First-principles data

## RuPdZn6 (Fm-3m)
r²SCAN results
calculated electronic band gap: 0.00 eV

## Zr30Ag5In12Ga (I422)
PBEsol results
formation energy: -0.23 eV per atom